CCCHCHCCC(ads) → CCHCHCC(ads) + C2(ads) on Ru(0001) was studied in r²SCAN+rVV10//rev-vdW-DF2 (remark: the same calculation in rev-vdW-DF2 missed its lab check; the barrier may be too low, as DFT didn't follow the whole path), where its activation barrier from the adsorbed reactant equals 1.25 eV.